First-principles data

Within r²SCAN+rVV10, Ba₆P₃ICl₂ in C2/m, No. 12 is found to have a calculated least direct gap of 1.35 eV and a calculated band gap with spin-orbit coupling of 1.33 eV.